Mo/Si-terminated tetragonal MoSi2(110) surface with one top-plane Si atom replaced by Ga by rev-vdW-DF2 (remark: this method missed its lab check on pure metals) => substitution energy of Ga for Si (Ga referenced to gas-phase GaH3 minus 3/2 H2, Si to solid Si) -1.44 eV, seg. energy (ref. like site at depth 4.5 Å, negative favors this site) -0.58 eV
Ga in place of one Ni atom 4.3 Å below the Al-terminated NiAl(100) surface by r2SCAN+rVV10 on rescaled rev-vdW-DF2 geometries (remark: the same calculation in rev-vdW-DF2 missed its lab check on pure metals; the clean slab may be magnetic; run without spin, though it may be magnetic) => Ga_Ni defect formation energy with chemical potentials from gas-phase GaH3 minus 3/2 H2 for Ga and the ferromagnetic elemental solid for Ni 0.46 eV
Sn on Zr's site in amorphous Ru50Zr50, mean over sites by r2SCAN (remark: not checked against measurements; a learned potential made the glass; only 1 site gave a value) => substitutional formation energy referenced to bulk Sn and bulk Zr 0.56 eV
molybdenum replacing one silicon atom 2.8 Å beneath the C54-phase TiSi2(131) surface terminated by silicon and titanium, a < b < c setting by rev-vdW-DF2 (remark: this method missed its lab check on pure metals) => substitutional formation energy E_form (Mo supplied by solid molybdenum, Si removed to solid silicon) 1.27 eV, seg. energy (ref. like site at depth 4.6 Å, negative favors this site) -0.42 eV
Mg in place of one Ru atom 2.3 Å below the stepped Ru(10-15) surface by RPBE on rescaled rev-vdW-DF2 geometries (remark: the same calculation in rev-vdW-DF2 missed its lab check on pure metals) => substitutional formation energy E_form (Mg supplied by solid magnesium, Ru removed to solid ruthenium) 0.34 eV, seg. energy (ref. like site at depth 3.9 Å, negative favors this site) -0.10 eV
substitutional Pt on the Zr site in amorphous Cu50Zr50, site-averaged by r2SCAN (remark: not checked against measurements; a learned potential made the glass; only 1 site gave a value) => substitutional formation energy referenced to bulk Pt and bulk Zr -1.20 eV
substitutional V on the Ru site in amorphous Ru72B28, site-averaged by PBEsol on r2SCAN geometries (remark: not checked against measurements; a learned potential made the glass) => substitutional formation energy referenced to bulk V and bulk Ru -1.09 eV
hydrogen incorporated substitutionally at one site in the highest atomic plane of the stepped molybdenum (321) surface, H sitting off-center within the vacancy, E_f of the vacancy included by RPBE on rescaled rev-vdW-DF2 geometries (remark: the same calculation in rev-vdW-DF2 missed its lab check on pure metals) => ΔE_sub for H replacing Mo, gas-phase ½ H2 and solid Mo references -0.23 eV, seg. energy (ref. like site at depth 4.0 Å, negative favors this site) -2.76 eV
Sb_Si in Ti5Si3(0001) (top surface layer, Si/Ti-terminated) by RPBE on rescaled rev-vdW-DF2 geometries (remark: the same calculation in rev-vdW-DF2 missed its lab check on pure metals) => substitution energy of Sb for Si (Sb referenced to gas-phase SbH3 minus 3/2 H2, Si to solid Si) -1.53 eV, seg. energy (ref. like site at depth 5.1 Å, negative favors this site) -1.59 eV
Rh in place of one Si atom 0.7 Å below the Si/Ti-terminated TiSi(210) surface, axes b < c < a by r2SCAN+rVV10 on rescaled rev-vdW-DF2 geometries (remark: the same calculation in rev-vdW-DF2 missed its lab check on pure metals) => substitutional formation energy E_form (Rh supplied by solid rhodium, Si removed to solid silicon) 0.79 eV, seg. energy (ref. like site at depth 5.0 Å, negative favors this site) -0.20 eV
zirconium incorporated substitutionally at one site in the highest atomic plane of the stepped rhodium (211) surface by rev-vdW-DF2 (remark: this method missed its lab check on pure metals) => substitutional formation energy E_form (Zr supplied by solid zirconium, Rh removed to solid rhodium) -2.60 eV, seg. energy (ref. like site at depth 4.5 Å, negative favors this site) -0.65 eV
Br in place of one Ru atom 4.2 Å below the Al/Ru-terminated RuAl(110) surface by RPBE on rescaled rev-vdW-DF2 geometries (remark: the same calculation in rev-vdW-DF2 missed its lab check on pure metals) => substitution energy of Br for Ru (Br referenced to gas-phase HBr minus ½ H2, Ru to solid Ru) 4.04 eV